Zr4S3OH4Br4 (space group R3m) | LDA (remark: doubtful: it includes the strain energy of another functional's geometry) | enthalpy of mixing ΔH_mix from the R3m end members ZrSHBr and ZrOHBr 7.894 meV atom⁻¹
Br2H2OSZr2 (space group #6) | LDA (remark: doubtful: it includes the strain energy of another functional's geometry) | enthalpy of mixing ΔH_mix from the R3m end members ZrSHBr and ZrOHBr 12.31 meV atom⁻¹